Computed values

polar orthorhombic (Pca21) ZrO2 with Y on 6.25% of the cation sites and Nb on 6.25% of the cation sites, (001) film, -2% biaxial strain, Zr28Y2Nb2O64 SQS cell, homogeneous polarization switching via Pbcm with O crossing the cation planes by LDA (remark: not checked against measurements) -> switching barrier E_b 117.1 meV per formula unit, energy difference between the reversed and initial states at fixed dopant positions 0.1 meV per formula unit, P_s along c (ΔP/2) 65.9 μC cm⁻²
Ge-doped polar orthorhombic (Pca2_1) Hf0.5Zr0.5O2 with Ge on 6.25% of the cation sites and uncompensated vacancies on 3.12% of the O sites, unstressed, a single quasi-random Hf15Zr15Ge2O62 supercell, uniform P reversal in which polar and spacer layers trade places by r2SCAN+rVV10 (remark: not checked against measurements) -> switching barrier E_b 61.7 meV per formula unit, energy difference between the reversed and initial states at fixed dopant positions 36.6 meV per formula unit, P_s along c (ΔP/2) 43.5 μC cm⁻²
polar orthorhombic (Pca21) HfO2 with Sc on 6.25% of the cation sites and Nb on 6.25% of the cation sites, unstressed, a single quasi-random Hf28Sc2Nb2O64 supercell, uniform P reversal in which polar and spacer layers trade places by PBEsol (remark: not checked against measurements; another path to the same state is lower) -> switching barrier E_b 81.9 meV per formula unit
cadmium-doped Hf0.5Zr0.5O2 in the polar Pca2_1 phase, Cd on 6.25% of cation sites with compensating V_O on 3.12% of O sites, unstressed, a single quasi-random Hf15Zr15Cd2O62 supercell, uniform P reversal in which polar and spacer layers trade places by HSE06 on r2SCAN+rVV10 geometries (remark: not checked against measurements) -> switching barrier E_b 57.1 meV per formula unit
polar orthorhombic (Pca21) HfO2 with Y on 6.25% of the cation sites and compensating vacancies on 1.56% of the O sites, with the dopants filling adjacent cation planes in turn, normal to the polar phase's b axis, stress-free, Hf30Y2O63 cell, uniform polarization reversal through the tetragonal structure by r2SCAN+rVV10 (remark: not checked against measurements) -> switching barrier E_b 63.5 meV per formula unit, energy difference between the reversed and initial states at fixed dopant positions 8.1 meV per formula unit
Ti-doped polar orthorhombic HfO2 (Pca2₁) with Ti on 6.25% of cation sites, cell relaxed to zero stress, single Hf30Ti2O64 SQS, lowest-energy polarization inversion path found with no imposed uniformity, 32 f.u. by HSE06 on r2SCAN+rVV10 geometries (remark: not checked against measurements) -> switching barrier E_b 68.4 meV per formula unit
polar orthorhombic (Pca21) ZrO2 with Ca on 3.12% of the cation sites and Mo on 3.12% of the cation sites, unstressed, a single quasi-random Zr30CaMoO64 supercell, uniform P reversal in which polar and spacer layers trade places by r2SCAN (remark: not checked against measurements) -> switching barrier E_b 26.8 meV per formula unit, energy difference between the reversed and initial states at fixed dopant positions -0.4 meV per formula unit, P_s along c (ΔP/2) 48.0 μC cm⁻²
magnesium-doped ZrO2 in the polar Pca2_1 phase, Mg on 3.12% of cation sites with compensating V_O on 1.56% of O sites, (111) film, -1% biaxial strain, Zr31MgO63 SQS cell, homogeneous polarization switching with polar and spacer layers interchanged by r2SCAN (remark: not checked against measurements) -> switching barrier E_b 40.3 meV per formula unit, energy difference between the reversed and initial states at fixed dopant positions 22.5 meV per formula unit, P_s along c (ΔP/2) 49.4 μC cm⁻²
polar orthorhombic (Pca21) ZrO2, (001) film at -2% in-plane biaxial strain, single-domain switching via the tetragonal structure by r2SCAN+rVV10 (remark: not checked against measurements) -> switching barrier E_b 46.6 meV per formula unit, P_s along c (ΔP/2) 60.7 μC cm⁻²
wurtzite Al0.67Sc0.33N with La on 8.33% of the cation sites, (0001) film at +3% biaxial strain, one quasi-random Al28Sc16La4N48 cell, lowest unconstrained path found for polarization reversal in 48 formula units by r2SCAN (remark: not checked against measurements) -> switching barrier E_b 39.0 meV per formula unit
wurtzite-structure Al0.75Sc0.25N with 8.33% of its cation sites occupied by Ga, (0001) film, ε_xx = ε_yy = -2%, single SQS cell (Al32Sc12Ga4N48), lowest unconstrained switching pathway found, 48 f.u. switched by r2SCAN (remark: not checked against measurements) -> switching barrier E_b 81.4 meV per formula unit
indium-doped ZrO2 in the polar Pca2_1 phase, In on 6.25% of cation sites with compensating V_O on 1.56% of O sites, cell relaxed to zero stress, single Zr30In2O63 SQS, lowest-energy polarization inversion path found with no imposed uniformity, 32 f.u. by r2SCAN+rVV10 (remark: not checked against measurements) -> switching barrier E_b 28.9 meV per formula unit
Ge-doped polar orthorhombic ZrO2 (Pca2₁) with Ge on 6.25% of cation sites, (111) film, +1% biaxial strain, Zr30Ge2O64 SQS cell, homogeneous polarization switching via Pbcm with O crossing the cation planes by HSE06 on r2SCAN+rVV10 geometries (remark: not checked against measurements) -> switching barrier E_b 206.4 meV per formula unit
wurtzite-structure Al0.67Sc0.33N containing 2.08 at.% magnesium and 2.08 at.% hafnium relative to total cations, zero pressure, single Al30Sc16HfMgN48 SQS realization, uniform (no nucleation or domain walls) switching through the layered hexagonal structure by HSE06 on r2SCAN+rVV10 geometries (remark: not checked against measurements) -> switching barrier E_b 67.4 meV per formula unit
barium-doped HfO2 in the polar Pca2_1 phase, Ba on 3.12% of cation sites with compensating V_O on 1.56% of O sites, (001) film, 0% biaxial strain, Hf31BaO63 SQS cell, homogeneous polarization switching via Pbcm with O crossing the cation planes by LDA (remark: not checked against measurements) -> switching barrier E_b 156.7 meV per formula unit, energy difference between the reversed and initial states at fixed dopant positions -0.1 meV per formula unit, P_s along c (ΔP/2) 64.5 μC cm⁻²
boron-doped Hf0.5Zr0.5O2 in the polar Pca2_1 phase, B on 12.5% of cation sites with compensating V_O on 3.12% of O sites, cell relaxed to zero stress, single Hf14Zr14B4O62 SQS, lowest-energy polarization inversion path found with no imposed uniformity, 32 f.u. by r2SCAN+rVV10 (remark: not checked against measurements) -> switching barrier E_b 64.7 meV per formula unit